Calculated properties

According to DD-r²SCAN, substitutional Rh on the Al site in alpha-alumina (net magnetization 2 μB (q = +2), 1 μB (q = +1)) has a mass-weighted displacement ΔQ between the charge states (+2/+1) of 1.10 amu^½ Å and a largest displacement of an atom between the charge states (+2/+1) of 0.13 Å.

According to HISS, substitutional Hg on the Hf site in baddeleyite-type hafnium oxide (total spin moment of 1 μB in the -3 charge state and 0 μB in the -4 charge state, with a metastable structure in the -3 charge state) (remark: one charge is never the lowest (negative U); it has rearranged away from the named sites) has a mass-weighted displacement ΔQ between the charge states (-3/-4) of 6.73 amu^½ Å and a largest displacement of an atom between the charge states (-3/-4) of 0.40 Å.

At the r²SCAN level, the vacancy-vacancy pair (v_C–v_C) in 4H-silicon carbide (C_k–C_k site pair, M(q = +1) = 1 μ_B, M(q = 0) = 0 μ_B) shows a mass-weighted displacement ΔQ between the charge states (+1/0) of 1.24 amu^½ Å and a largest displacement of an atom between the charge states (+1/0) of 0.18 Å.

At the HISS level, Ir on Ga's site in InGaZnO4 in P2/m (with its cations ordered, net spin 0 μB at charge +2 and 1 μB at charge +1) shows a mass-weighted displacement ΔQ between the charge states (+2/+1) of 2.93 amu^½ Å and a largest displacement of an atom between the charge states (+2/+1) of 0.18 Å.